Simulation summary

- a-InGaZnO4 cooled at a rate of 3 × 10¹² K/s, O atom (bonded to 2 Ga and 2 Zn; 3.15 Å from the defect) at an O vacancy (charge 0; the missing O was bonded to 2 In, 1 Ga and 1 Zn; nearest metals Ga at 1.5 Å, Zn at 1.8 Å, In at 2.0 Å, In at 2.5 Å and Zn at 3.3 Å): r²SCAN (remark: not checked against measurements; a learned potential made the glass; with the core hole its sign may differ) initial-state O 1s binding-energy shift (relative to its element's mean in the defect-free film) 0.40 eV, initial-state O 1s binding-energy shift (relative to the same atom without the defect) -0.02 eV